DFT results

[r2SCAN+rVV10 on r2SCAN geometries] Si(100)-2×1 fully covered by Cl-Si-Si-Cl dimers, one impact of a neutral 5 eV F atom, impinging normally, impact parameters 1.91 Å (Si, 1.2 Å below the top) and 0.14 Å (Si, 2.5 Å below the top), slab 0 K, at the peak-force instant for the projectile (remark: not checked against measurements; one trajectory, not a mean): potential energy relative to the slab at rest and the projectile at infinity = 2.12 eV